Q: What does r2SCAN give for CaCu2GaAl in P4/nmm?
A: The CIE L* is 90, the color coordinate a* is -2, the b* (CIELAB color) is 5 and the CIELAB chroma C* is 6.

Task: estimate the r2SCAN result for Au4PtBa8 in R-3m.
Answer: CIE L* 82, color coordinate a* -5, b* (CIELAB color) 17 and CIELAB chroma C* 18

Q: What does r2SCAN give for InVTi6 in R-3m?
A: The CIE L* is 76, the color coordinate a* is 0.00, the b* (CIELAB color) is 1 and the CIELAB chroma C* is 1.

Task: estimate the r2SCAN result for Au4Sr3Ba in Im-3m.
Answer: CIE L* 72, color coordinate a* -5, b* (CIELAB color) 38 and CIELAB chroma C* 38